{"compound": "MnRu4Ir", "space_group": "Pm", "method": "PBEsol", "mean distance from Ir to its 12 nearest neighbours [Å]": 2.663, "mean distance from Ru to its 12 nearest neighbours [Å]": 2.650}
{"compound": "W2Ni3IrCo2", "space_group": "Pm", "method": "PBEsol", "mean distance from Ir to its 12 nearest neighbours [Å]": 2.578, "mean distance from Ni to its 12 nearest neighbours [Å]": 2.564}
{"compound": "Nb4Mo8IrRh3", "space_group": "Cm", "method": "r2SCAN", "mean distance from Ir to its 12 nearest neighbours [Å]": 2.807, "mean distance from Rh to its 12 nearest neighbours [Å]": 2.809}
{"compound": "W2Mo2Ru10AgIr", "space_group": "Imm2", "method": "r2SCAN", "mean distance from Ir to its 12 nearest neighbours [Å]": 2.707}